Computed values

formula & space group & case & method & remark & result \\
\hline
the reaction CH3CH(CH3)OH* → CH3C(CH3)OH* + H* on Ru(0001) precovered with 2.0 CH2CHCHCH2 per nm² & - & 1.02 nm² cell & harmonic transition-state theory on RPBE//rev-vdW-DF2 & may be too fast, as any rise to the separated fragments isn't counted; the reactant is unbound in this method, so this means little & log₁₀ of the forward rate constant k_f (s⁻¹) at 200 °C -0.6; log₁₀ of the forward rate constant k_f (s⁻¹) at 300 °C 1.6; log₁₀ of the forward rate constant k_f (s⁻¹) at 400 °C 3.3 \\
hydroxylated monoclinic HfO2(001) (7.6 bridging OH per nm²) with adsorbed N2H4 & - & adsorbed as the whole molecule, 0.95 per square nanometre & r2SCAN+rVV10 & - & surface preparation energy (distortion to the adsorption geometry) 0.65 eV; deformation energy of the adsorbate 0.12 eV; adsorbate-slab interaction energy, excluding deformation energies -2.26 eV; change in nonlocal dispersion energy on adsorption -0.31 eV; zero-point energy change upon adsorption (ΔZPE) 0.14 eV; ω_max of the adsorbate (harmonic) 3513 cm⁻¹ \\
zinc blende gallium arsenide & F-43m, cubic & N(As)–Ga(As) pair, lowest-energy configuration for each charge state & HSE & - & defect level E(-1/-2) − E_v, hydrostatic strain with ΔV/V₀ = -1.5% 0.827 eV; defect level E(-1/-2) − E_v, hydrostatic strain with ΔV/V₀ = +1.5% 0.796 eV; charge transition level ε(-1/-2) relative to the VBM at -2% biaxial strain in the (001) plane, most favorable defect orientation 0.792 eV; charge transition level ε(-1/-2) relative to the VBM at +2% biaxial strain in the (001) plane, most favorable defect orientation 0.721 eV; (-1/-2) charge transition level above the VBM at -1% strain under uniaxial stress along [110], most favorable defect orientation 0.775 eV; (-1/-2) charge transition level above the VBM at +1% strain under uniaxial stress along [110], most favorable defect orientation 0.789 eV \\
amorphous Ga-Zn oxide (Ga:Zn = 1:5) & - & Ga atom (bonded to 4 O; 3.53 Å from the defect) at an O vacancy holding one H (charge -1; as H on metal; the missing O was bonded to 2 Ga and 1 Zn; nearest metals Ga at 1.6 Å, Zn at 2.0 Å, Ga at 2.9 Å, Zn at 3.0 Å and Zn at 3.3 Å) & r²SCAN & not checked against measurements; a learned potential made the glass; metals trap two of the electrons, and in HSE06 such forms are almost never as stable as charge +1; without the cell's charged background, about 0.2 eV higher per unit of positive charge; with the core hole its sign may differ & Ga 1s BE shift (initial state only) vs. mean Ga BE of the defect-free film 0.06 eV; change in the atom's initial-state Ga 1s binding energy on introducing the defect -0.08 eV \\
thermal ALD of Mo5Si3 on Si-terminated Mo5Si3(110) using MoOCl4 and then Si2H6 & - & doses: 10 Pa for 2 s then 100 Pa for 10 s, with 5 s purges & a mean-field microkinetic model on optB88-vdW//rev-vdW-DF2 (worse than guessing on published processes) & this model missed its lab check; saturation is unsure, as dense layers rebuild the surface; no growth of Mo5Si3, with solid SiO2 favoured; that may be false, as this functional puts deposition too far uphill & net Mo loading per cycle at T = 100 °C 0.00 atoms/nm²; net Si loading per cycle at T = 100 °C 0.00 atoms/nm²; net Mo loading per cycle at T = 200 °C 0.00 atoms/nm²; net Si loading per cycle at T = 200 °C 0.00 atoms/nm²; net Mo loading per cycle at T = 300 °C 0.00 atoms/nm²; net Si loading per cycle at T = 300 °C 0.00 atoms/nm² \\
amorphous indium gallium oxide with an atomic In:Ga ratio of 2:1 & - & O atom (neighbours Ga at 1.83 Å (which has 4 O), Ga at 1.96 Å (6 O), In at 2.16 Å (6 O)), pristine structure from quench run 2, 1 eV line broadening, absolute energy scale set by the measured peak of ZnO & r2SCAN with a full core hole & not checked against measurements; a learned potential made the glass & O K-edge absorption cross section at the 1st of 3 peaks 1.29 Mb; O K-edge absorption cross section at the 2nd of 3 peaks 0.78 Mb; O K-edge XANES peak cross-section (peak 3 of 3) 0.72 Mb \\
wurtzite Al0.67Sc0.33N(0001) thin-film capacitor with its top and bottom Mo(110) electrodes shorted together & - & 8 cation planes thick, ordered alloy with zigzag chains of the rarer cation, bcc Mo strained to fit the film, abrupt single-domain model, with Ru in place of the metal of the electrode's first plane at its top interface, polarized toward the top interface & RPBE on r2SCAN+rVV10 geometries & the same calculation in HSE06 missed its lab check; an electrode reconstructed & conduction-band offset from the electrode Fermi level (P away from the interface) 0.92 eV; electron injection barrier at the electrode to which the polarization points 1.17 eV; hole barrier height for polarization directed away from the interface 2.08 eV; hole injection barrier at the electrode to which the polarization points 1.83 eV \\
Ge-doped AlSb (F-43m, 5.4×10²⁰ cm⁻³, 3.12% of Al sites substituted) & - & periodically repeated neutral impurity, at the pure host's r2SCAN+rVV10 lattice constants, SOC not included & HSE06 on r2SCAN geometries & not checked against measurements & percentage contribution of germanium to the conduction band minimum (CBM) 3.4 %; conduction band edge spin splitting (minority minus majority) 0.033 eV \\
Co-for-Si substitution at the (011) twin interface in MnP-type NiSi & - & one impurity atom per 0.66 nm² & GGA-PBEsol & not checked against measurements & solute-induced change in the work of separation per solute atom in the Rice-Wang model, lowest-energy site on either fracture surface (negative = embrittling) -0.02 eV \\
SiF3–N(CH3)2 + H3O⁺(aq) (Si–N acid hydrolysis, SiCN cluster model) & - & with 3 extra explicit water molecules and 1 M etchant, via an associative route & r2SCAN-D4/SMD//B3LYP-D4 & this method missed its lab check; the change with temperature is unreliable; ωB97M-V's Si-N barriers are far below those from measured etch rates & log10(k_Eyring/s⁻¹) per bond at 80 °C with 1 mol/L etchant 4.7; log10(k_Eyring/s⁻¹) per bond at 160 °C with 1 mol/L etchant 4.9 \\
amorphous In-Ga-Zn oxide (In:Ga:Zn = 1:1:4) & - & In atom (bonded to 6 O at 2.10 to 2.37 Å), defect-free, quenched sample 6 & r²SCAN & such values missed their lab check, which had only other elements; a learned potential made the glass & C_Q(¹¹⁵In) 166 MHz; EFG asymmetry parameter η 0.76 \\
silver & Fm$\bar{3}$m, No. 225 & Be substituting for Ag at the (111) coherent twin boundary & r2SCAN (VASP) & not checked against measurements & segregation energy at the site closest to the fault plane (negative = bound) -0.013 eV \\
W(CH3)6* → W(CH2)(CH3)5* + H* on I-precovered, Si-terminated tetragonal WSi2(112) (4.8 I/nm²) & - & 1.24 nm² surface supercell & rev-vdW-DF2 & this method missed its lab check on clean surfaces' barriers; the surface itself rearranges; the layer rearranges into a higher form than its reference, and a lower one may exist; a lower path, on which other bonds change too, may exist; only an estimate, as no saddle converged & activation barrier relative to the adsorbed reactant 2.56 eV; energy of the activated complex relative to the reactant in the gas phase 2.19 eV \\
wurtzite gallium nitride & - & Zn(Ga)–Fe(Ga) pair, charge -1, spin 5/2, about Cs symmetry, nucleus: Ga with 4 N at 1.91 to 1.96 Å, 3.16 Å from the atom with the most spin, mean of 2 alike & r2SCAN on HSE06 geometries & the isotropic part lacks core polarization; in a test radical the isotropic part was over 25% off the all-electron value & ⁶⁹Ga isotropic hyperfine coupling 10.5 MHz; axial hyperfine coupling constant b of ⁶⁹Ga (with A∥ = a + 2b) 1.42 MHz \\
clean Si0.75Ge0.25(001)-2×1, strained to the lattice of Si (−1.0%) & - & reaction Te (adatom) + Si (top layer) → Te (top layer) + Si (adatom) (an adatom's exchange into the top layer), 2.36 nm² cell & RPBE//r2SCAN+rVV10 & not checked against measurements; a bare dimer is flat rather than buckled in some state; one random arrangement of the alloy & activation barrier, largest rise from a minimum to a saddle 2.01 eV; reverse activation barrier, largest minimum-to-saddle rise 1.11 eV \\
α-cristobalite SiO2(101) surface with a single-silanol density of 4.9 nm⁻² & - & reaction O-Co(C5H5)* + H2S → O-Co(SH)* + CpH (co-reactant's ligand exchange; following O-H* + CoCp2 → O-Co(C5H5)* + CpH; the grafted Co is bonded to one O and one OH of the surface), surface cell area 1.63 nm² & HSE06-D3(BJ)//r2SCAN+rVV10 & not checked against measurements; its electronic state is in doubt; the reference surface isn't in its lowest form & ΔE_ads before reaction (negative if bound) -0.84 eV; overall reaction energy, from separated reactants to separated products -0.15 eV; reaction energy ΔE, separated reactants → separated products, at the most favorable site found -0.26 eV; reaction energy to the adsorbed product state, referenced to the separated reactants, before desorption -0.50 eV \\
ordered In0.75Al0.25As & P-43m, cubic & I(As) defect, chemically ordered alloy & DD-RSH-CAM + a hydrogenic model with r2SCAN's band mass & spin-orbit coupling matters here, and is left out & ε(2+/+) − E_v 1.13 eV; E_c − ε(2+/+) 0.02 eV; ε(+/0) − E_v 1.15 eV; E_c − ε(+/0) 0.00 eV \\
alpha-alumina & - & Ir(i) defect, charge 0, spin 1/2, about C1 symmetry, nucleus: Al with 4 O at 1.76 to 2.01 Å and 1 Ir at 2.18 Å, 2.18 Å from the atom with the most spin & HSE & this charge is never the stable one & ²⁷Al quadrupolar coupling constant -22.2 MHz; EFG asymmetry parameter η 0.29; spin-up minus spin-down electron count in the atom's Voronoi cell -0.018 electrons; local s-channel spin population (PAW-sphere projection) -0.006 electrons; p contribution to the site's PAW-sphere spin magnetisation -0.006 electrons; N_d↑ − N_d↓ in the atom's PAW sphere -0.001 electrons \\
osmium & P63/mmc, hexagonal & Li diffusion via vacancies, substitutional on the Os site, paired with V_Os & optB86b-vdW on r2SCAN geometries & not checked against measurements & barrier to long-range 3D migration 2.65 eV; highest saddle-point energy for solute jumps, relative to the most stable solute–vacancy pair 0.75 eV; vacancy–solute binding energy, positive for attraction 0.20 eV \\
a single Sn adatom at an A step (with a square microfacet) of Pt(111) & - & - & r2SCAN+rVV10 & this method missed its lab check on barriers; the slab's magnetism may be an artefact & hop barrier on the terrace at the top of the step 0.201 eV; ledge diffusion barrier, hopping at the foot of the step 0.471 eV; hopping barrier for interlayer transport down the step, measured from the upper-edge site 0.366 eV; Ehrlich–Schwoebel barrier for hopping (step-descent saddle energy minus terrace saddle energy) 0.233 eV; downhill exchange barrier at the step, from the upper edge 0.582 eV; excess energy of the exchange-descent transition state over the terrace-diffusion transition state 0.449 eV \\
OsAl & Pm-3m, cubic & palladium impurity atoms dissolved, element-rich limits at μ_i = μ_i(pure element) or where a vacancy formation energy reaches zero, other compounds neglected & r²SCAN & this method missed its lab check; this route is in doubt & equilibrium activation energy Q for diffusion via Os vacancies in the Os-rich limit, measured from its lowest-energy site 4.30 eV; activation energy for Al-vacancy-mediated diffusion at equilibrium under Os-rich conditions, referenced to the most stable site 8.45 eV; activation energy for Os-vacancy-mediated diffusion at equilibrium under Al-rich conditions, referenced to the most stable site 3.42 eV; equilibrium activation energy Q for diffusion via Al vacancies in the Al-rich limit, measured from its lowest-energy site 11.11 eV \\
amorphous mixed oxide of indium, gallium and zinc in the atomic proportions 4:1:1 & - & O atom (bonded to 2 In and 2 Ga; 2.88 Å from the defect) at interstitial H (charge -1; as a hydroxyl; nearest metals Zn at 2.4 Å, In at 2.7 Å, In at 3.1 Å, Ga at 3.1 Å and Ga at 3.2 Å) & LAK on r2SCAN geometries & such values missed their lab check; a learned potential made the glass; it may ionize in a larger cell; metals trap two of the electrons, and in HSE06 such forms are almost never as stable as charge +1; includes a lasting rearrangement of the glass & ¹⁷O quadrupole coupling constant (C_Q) -3.32 MHz \\
zinc- and zirconium-codoped wurtzite GaN, with 16.7% and 16.7% of cation sites occupied, respectively & - & (0001) epitaxial film, biaxial strain of -2%, alloy modelled by one Ga32Zn8Zr8N48 SQS, spatially uniform P reversal passing through hexagonal BN-like layers & LDA & the same calculation in r2SCAN+rVV10 missed its lab check; real films switch at far lower fields & intrinsic coercive field from max. dE/dP along the path, forward switching 38.4 MV/cm; intrinsic switching field from the maximum slope of the energy path, backward 37.9 MV/cm \\
SiF2N(CH3)2* → N(CH3)2* + SiF2* on HfSi(210) (Si-term., b < c < a) & - & - & harmonic transition-state theory on r2SCAN+rVV10//rev-vdW-DF2 & the same calculation in rev-vdW-DF2 missed its lab check on barriers & log₁₀ of the forward rate constant k_f (s⁻¹) at 200 °C 5.1; log₁₀ of the forward rate constant k_f (s⁻¹) at 300 °C 6.6; log₁₀ of the forward rate constant k_f (s⁻¹) at 400 °C 7.7; common logarithm of the rate constant of the back reaction in s⁻¹ per site, at 300 °C and unit coverages 11.2 \\
single Os adatom on one-layer WSe2 & - & - & rev-vdW-DF2 & the same calculation in r2SCAN+rVV10 missed its lab check on metal adatoms; the adatom is metastable, as it's lower once it enters or rearranges the surface & E_ads (vs. isolated atom, negative = bound) -2.355 eV \\
gaseous SnH3(NiPr2) & - & name: (diisopropylamido)trihydridotin & binary-encounter-Bethe (BEB) theory on G0W0 levels//ωB97X-D3(BJ) & not checked against measurements & total electron-impact ionization cross section at 50 eV 24.5 Å²; total electron-impact ionization cross section at 70 eV 25.6 Å²; total electron-impact ionization cross section at 100 eV 24.5 Å²; total electron-impact ionization cross section at 200 eV 19.0 Å²; total electron-impact ionization cross section at 500 eV 10.9 Å²; total electron-impact ionization cross section at 1000 eV 6.57 Å² \\
reaction Al(EtCp)(CH3)* → Al(EtCp)* + CH3* on Al/Ru-terminated RuAl(110) & - & - & harmonic transition-state theory on rev-vdW-DF2 & this method missed its lab check on barriers; an adsorbate's ring lies on the surface, and has nearly left its metal & log₁₀ of the forward rate constant k_f (s⁻¹) at 200 °C 6.4; log₁₀ of the forward rate constant k_f (s⁻¹) at 300 °C 7.3; log₁₀ of the forward rate constant k_f (s⁻¹) at 400 °C 8.0 \\
ordered Hf0.5Zr0.5O2 & Pc, monoclinic & Ta(Hf)–N(O) pair, polar orthorhombic phase, Hf and Zr in alternate (001) planes, charge -1, spin 1/2, on the O site with 2 Hf and 2 Zr at a mean 2.19 Å, about C1 symmetry, nucleus: Ta with 1 N at 2.03 Å and 6 O at 2.06 to 2.35 Å, part of the defect and with the most spin & r2SCAN on HSE06 geometries & - & spin-up minus spin-down electron count in the atom's Voronoi cell 0.591 electrons \\
amorphous indium zinc oxide with an atomic In:Zn ratio of 1:1 & - & O atom (bonded to 1 In and 3 Zn; 3.38 Å from the defect) at an O vacancy (charge +2; the missing O was bonded to 1 In and 2 Zn; nearest metals Zn at 2.0 Å, In at 2.1 Å, Zn at 2.4 Å, Zn at 3.4 Å and Zn at 3.4 Å) & LAK on r2SCAN geometries & such values missed their lab check; a learned potential made the glass; includes a lasting rearrangement of the glass; the sign means little, as η is near 1 & ¹⁷O quadrupole coupling constant (C_Q) 1.59 MHz \\
ZrF4(s) & C2/c & etch reaction ZrF4(s) + DME(g) → ZrF4(DME)(g) (DME = 1,2-dimethoxyethane) & rev-vdW-DF2//r2SCAN+rVV10 & only r2SCAN+rVV10 has a lab check's verdict & ΔE_rxn per atom removed (overall reaction) 0.71 eV \\
monoclinic HfO2(010) sandwiched between Pt(111) electrodes & - & O atom (bonded to 1 Si at 1.68 Å and 2 Hf at 2.06 to 2.17 Å; bonded to the added Si; 3.9 Å into the monoclinic HfO2(010) from the electrode's outer plane) at Si on Hf's site (3.2 Å into the monoclinic HfO2(010) from the electrode's outer plane) in a stack & r²SCAN & one small model of the interface; atoms move off their sites & oxygen net charge from Bader partitioning of the ground-state density -1.49 e; change in the atom's electron count on creating its core hole, for bands within about 1 eV of the Fermi level 0.00 \\
SiCl3OH_ad → SiCl3_ad + OH_ad on O-precovered Mo3Si(110) (Si-term., 11.8 O_ad/nm²) & - & 1.35 nm² surface supercell & rev-vdW-DF2 & this method missed its lab check on clean surfaces' barriers; the surface itself rearranges; it may split as it lands; the layer has a lower arrangement that the search missed; only an estimate, as no saddle converged & activation barrier relative to the adsorbed reactant 1.93 eV \\